Calculated properties

Neutral Co_B in CoFe7B4 [Amm2] (periodic cell with 36 atoms) was studied in HSE06, where its density of states within about 0.4 eV of the Fermi level equals 0.288 states/eV per atom, its spin polarisation near the Fermi level equals -28.72 %, its net spin moment of the cell equals 61.33 μB and its largest spin moment on one atom equals 3.031 μB.